Calculated properties

* SrCa3Zn2N4 (Amm2): DFT (LDA) energy of mixing ΔE$_{mix}$ (reference states: Ca$_2$ZnN$_2$ and Sr$_2$ZnN$_2$, both in space group I4/mmm) 25.18 meV atom⁻¹